Be1 Cd2 Te3 in Cmc21, (010) slab by DFT-r2SCAN => surface energy per unit area 0.3 J m⁻²
La4Cu3MoO12 in P21/m by r2SCAN+U => volumetric mass density 5.75 g cm⁻³, energy above the convex hull of competing phases 16 meV/atom